Simulation summary

lutetium aluminum carbide LuAl₃C₃ (P6₃/mmc); PET-MAD-S 1.6 (machine-learned potential); volume 12 Å³/atom
indium gallium aluminum oxide In₂GaAlO₆ (Cm), biaxial ε∥ = -0.5%, (100) plane; DFT-PBE; lattice constant a 12.68 Å; lattice constant b 3.222 Å; lattice constant c 5.999 Å; density 5.777 g/cm³; mean distance to the nearest neighbour 1.932 Å; shortest distance from Ga to its first shell of neighbours 1.953 Å
yttrium scandium gallium nitride YScGa₄N₆ (Cm); DFT-PBE (remark: doubtful); hole mass (harmonic mean over directions) 1.489 m_e
Cs4TiSe4 (P-43m); PET-OMAD-S (machine-learned potential); bulk modulus 13 GPa